First-principles data

| Crystal | Space group | Functional | Result |
|---|---|---|---|
| zinc-blende gallium(III) antimonide | F-43m | AFQMC | volume per atom 28 A^3/atom |
| orthorhombic CaZn₂O₃ | Immm | rigid-ion Morse (force field) | bulk elastic modulus 140 GPa |